Simulation summary

With r2SCAN+rVV10, we obtain for C4H12F2Ga2N2O8P2 (space group P-1, No. 2) an electrons per atom (filled shells, Ga 4p) of 0.7, a band centre from the valence band top (filled shells, Ga 4p) of -4.60 eV, an electrons per atom (filled shells, C 2p) of 2.9, a band centre from the valence band top (filled shells, C 2p) of -4.77 eV, an electrons per atom (filled shells, P 3p) of 1.1 and a band centre from the valence band top (filled shells, P 3p) of -4.85 eV.
Calculations on C19H16CrO3Si (space group P-1) with r2SCAN+rVV10 yield an electrons per atom (filled shells, Cr 3d) of 5.2, a band centre from the valence band top (filled shells, Cr 3d) of -1.34 eV, an electrons per atom (filled shells, H 1s) of 0.6, a band centre from the valence band top (filled shells, H 1s) of -5.74 eV, an electrons per atom (filled shells, Si 3p) of 1.6 and a band centre from the valence band top (filled shells, Si 3p) of -4.12 eV.
With r2SCAN+rVV10, we obtain for K2Zn2AsP (space group P-6m2) an electrons per atom (filled shells, As 4p) of 4.7, a band centre from the valence band top (filled shells, As 4p) of -2.20 eV, an electrons per atom (filled shells, P 3p) of 4.7 and a band centre from the valence band top (filled shells, P 3p) of -2.28 eV.
With r2SCAN, we obtain for SrLa2YS4 (space group P2/m, No. 10) an electrons per atom (filled shells, La 5d) of 2.1, an electrons per atom (filled shells, La 4f) of 0.2, a band centre from the Fermi level (filled shells, La 4f) of -2.68 eV, an electrons per atom (filled shells, Y 4d) of 2.0, an electrons per atom (filled shells, S 3p) of 4.7 and a band centre from the Fermi level (filled shells, S 3p) of -4.75 eV.
Calculations on Tl3Sc2CrSe6 (space group C2/m, No. 12) with r2SCAN+rVV10 yield an electrons per atom (filled shells, Se 4p) of 4.7 and a band centre from the valence band top (filled shells, Se 4p) of -3.17 eV.
Calculations on Zr2Se2S (space group C2/c, No. 15) with r2SCAN yield an electrons per atom (filled shells, Zr 4d) of 2.9, an electrons per atom (filled shells, Se 4p) of 4.6, a band centre from the Fermi level (filled shells, Se 4p) of -3.93 eV, an electrons per atom (filled shells, S 3p) of 4.5 and a band centre from the Fermi level (filled shells, S 3p) of -4.76 eV.
Calculations on Tl5Mg3Br12 (space group P-62m, No. 189) with r2SCAN+rVV10 yield an electrons per atom (filled shells, Tl 6s) of 1.9, a band centre from the Fermi level (filled shells, Tl 6s) of -3.49 eV, an electrons per atom (filled shells, Tl 6p) of 0.9, an electrons per atom (filled shells, Br 4p) of 5.5 and a band centre from the Fermi level (filled shells, Br 4p) of -1.89 eV.
Calculations on Sc12In3Sn (space group P4/mmm, No. 123) with r2SCAN yield an electrons per atom (filled shells, Sn 5s) of 1.4, a band centre from the Fermi level (filled shells, Sn 5s) of -7.94 eV, an electrons per atom (filled shells, Sn 5p) of 3.5 and a band centre from the Fermi level (filled shells, Sn 5p) of -2.64 eV.
With r2SCAN+rVV10, we obtain for SrAg2SnSe2S2 (space group C2, No. 5) an electrons per atom (filled shells, Ag 4d) of 9.8, a band centre from the valence band top (filled shells, Ag 4d) of -4.46 eV, an electrons per atom (filled shells, Sn 5s) of 1.2, a band centre from the valence band top (filled shells, Sn 5s) of -9.70 eV, an electrons per atom (filled shells, Sn 5p) of 2.0 and an electrons per atom (filled shells, Se 4p) of 4.8.
With r2SCAN, we obtain for ScSnH (space group P-6m2, No. 187) an electrons per atom (filled shells, Sc 3d) of 1.9, a band centre from the Fermi level (filled shells, Sc 3d) of -2.61 eV, an electrons per atom (filled shells, Sn 5s) of 1.5, a band centre from the Fermi level (filled shells, Sn 5s) of -7.23 eV, an electrons per atom (filled shells, Sn 5p) of 2.8 and a band centre from the Fermi level (filled shells, Sn 5p) of -2.64 eV.
Calculations on C13H16N2O9 (space group P21) with r2SCAN+rVV10 yield an electrons per atom (filled shells, N 2p) of 3.5 and a band centre from the valence band top (filled shells, N 2p) of -5.82 eV.
With r2SCAN+rVV10, we obtain for LaSb3Te6 (space group P21/m, No. 11) an electrons per atom (filled shells, Te 5s) of 1.8, a band centre from the valence band top (filled shells, Te 5s) of -11.03 eV, an electrons per atom (filled shells, Te 5p) of 4.3 and a band centre from the valence band top (filled shells, Te 5p) of -2.51 eV.